DFT results

DFT (PBEsol) predicts that a foreign Mg atom on the (111) crystal face of Cu (copper) (Fm-3m) (unreconstructed stepped (332) surface, 11.7 Å wide terraces, close-packed B steps with triangular microfacets, one first-layer Cu at the terrace center replaced by Mg every 7.6 Å parallel to the step) has a height relative to the unrelaxed terrace of 0.50 Å and a nearest Mg–Cu separation of 2.61 Å.
r2SCAN on HSE06 geometries gives Sr on Hf's site next to Ti on Hf's site in monoclinic HfO2 (P21/c) (charge -1, spin 1/2, about C1 symmetry, nucleus: Ti with 6 O at 1.84 to 2.17 Å, part of the defect, 2.85 Å from the atom with the most spin) (remark: not checked against measurements; this charge is never the stable one) a ⁴⁷Ti quadrupolar coupling constant of -23.2 MHz.
ωB97M-V/SMD//B3LYP-D4 gives the intermediate in the aqueous cleavage of the Si-H bond of SiH3-H by HF2⁻ with NH4⁺ (3 further explicit waters, etchant at 1 mol/L, its parts already together, associative path; at this point: adduct) a bond order (Wiberg) of the Si–H linkage to the departing fragment of 0.92, an IAO charge on the central Si atom of 0.70 e, an IAO partial charge of the leaving hydrogen atom of -0.20 e and a Si–F Wiberg index for the newly created bond of 0.28.
HISS predicts that a Ge dangling bond back-bonded to three Ge atoms near the HfO$_2$/Ge(001) interface (0.6 Å into the Ge from interface 1, the upper (001) face of Ge against HfO2, total charge 0, reaction: Ge• + HCl → Ge-Cl + H) (remark: one path at one site in one model; the released atom ends up bonded, not free; an end point may not be fully relaxed; more than one step, with one saddle converged; the path dips below its start; not checked against measurements) has an E$_{TS}$ − E$_{IS}$ of 0.64 eV.